DFT results

Compound & Space group & System & Theory & Remark & Result \\
\hline
orthorhombic La$_{2}$S$_{2}$Te & Immm & - & HSE06 hybrid DFT & - & calculated band gap 2.75 eV \\
Sr2IrCu & R3m & - & DFT (PBEsol) & - & density of states within about 0.2 eV of the Fermi level 0.572 states/eV per atom; mean Fermi velocity 2.413 10⁵ m/s \\
triclinic Mo$_{2}$O$_{2}$ICl$_{7}$ & P1 & at p = 1 GPa & r2SCAN+rVV10 & - & electron effective mass 1.37 m_e \\
orthorhombic Ti$_{3}$MoSi$_{4}$ & Pmmm & -3% (001) biaxial strain & DFT (PBEsol) & - & density of states within about 0.2 eV of the Fermi level 0.579 states/eV per atom; energy relative to the unstrained cell 13.50 meV/atom; mean in-plane stress, positive in tension -5.368 GPa \\
tetragonal Au$_{3}$Ni$_{5}$ & I$\bar{4}$m2 & - & MACE-MPA-0 (machine-learned potential) & without LO-TO splitting & highest zone-center phonon 214 cm-1 \\
tetragonal HfSnO$_{4}$ & I$\bar{4}$m2 & - & r2SCAN+rVV10 & doubtful: it includes the strain energy of another functional's geometry & formation energy -2.89 eV/atom \\
tetragonal Hf$_{5}$Se$_{4}$ & I4/m & - & r2SCAN+SOC & doubtful: it includes the strain energy of another functional's geometry & formation energy -1.06 eV/atom \\
cubic MnRhCoSi & F$\bar{4}$3m & - & HSE12 & - & calculated band gap 0.00 eV \\
monoclinic InGaPAs & Cm & uniaxial strain ∥ [001]: +3% & MACE-MPA-0 (machine-learned potential) & - & volume 25.5 Å³/atom \\
CuNb2Sb3 & P-4m2 & - & HSE06 hybrid DFT & - & density of states within about 0.2 eV of the Fermi level 0.446 states/eV per atom \\
C7H8S & P21 & - & rVV10 & - & mean distance from the S site to its first shell of neighbours 1.366 Å \\
triclinic MgAuF$_{5}$ & P$\bar{1}$ & - & PET-MAD-S 1.6 (machine-learned potential) & - & lowest optical phonon at the zone centre (negative if imaginary) 131.0 cm⁻¹ \\
tetragonal Fe$_{2}$Rh$_{4}$InGa & P4/mmm & - & DFT (PBEsol) & - & calculated band gap 0.00 eV \\
trigonal Mo$_{2}$Ru$_{3}$ & P3m1 & uniaxial strain ∥ [0001]: +0.75% & r2SCAN meta-GGA & - & calculated band gap 0.00 eV \\
orthorhombic Ba$_{2}$Ga$_{3}$Ge & Imm2 & lattice fixed to that of Ba$_{2}$Si$_{3}$Ge & DFT (PBEsol) & - & mean distance to the nearest neighbour 2.751 Å; mean distance from the Ga site to its 3 nearest neighbours 2.427 Å \\
Cd3Dy & I4/mmm & +1.2% uniaxial strain along [110] & DFT (PBEsol) & - & volume 22.2 Å³/atom \\
orthorhombic Cu$_{2}$GeTe$_{3}$ (copper germanium telluride) & Imm2 & at p = 2 GPa & PET-OMat-S (machine-learned potential) & - & shear modulus (Hill average) 18.98 GPa; Young's modulus (Hill average) 51.37 GPa; Poisson's ratio (Hill average) 0.353; longitudinal speed of sound in a polycrystal 3.709 km/s; transverse speed of sound in a polycrystal 1.768 km/s; elastic Debye temperature 198.4 K \\
trigonal BaIrRhO$_{6}$ & P$\bar{3}$1m & - & r2SCAN meta-GGA & - & density 6.511 g/cm³; mean distance to the nearest neighbour 2.029 Å; lattice constant a 5.294 Å; lattice constant c 11.10 Å \\
Li8Se3SO16 & P2 & - & r2SCAN meta-GGA & - & volume 11.6 Å³/atom \\
monoclinic MgGe$_{2}$I$_{6}$ & C2/m & - & PET-OMat-S (machine-learned potential) & doubtful: it includes the strain energy of another functional's geometry & formation energy -0.70 eV/atom \\
tetragonal RbMnS$_{2}$ & I$\bar{4}$m2 & lattice fixed to that of RbMnSe$_{2}$ & DFT (PBEsol) & - & mean distance to the nearest neighbour 2.627 Å; mean distance from the S site to its 2 nearest neighbours 2.303 Å \\
tetragonal Y$_{2}$Ni$_{4}$AlGe$_{3}$ & P$\bar{4}$m2 & - & DFT (PBEsol) & - & lowest optical phonon at the zone centre (negative if imaginary) 84.94 cm⁻¹ \\
monoclinic Cu$_{3}$Ni$_{3}$Sn$_{2}$ & Pm & +1.2% (010) biaxial strain & DFT (PBEsol) & - & volume 13.2 Å³/atom \\
TaNb4Ru5 & P2/m & - & DFT (PBEsol) & - & volume 15.5 Å³/atom \\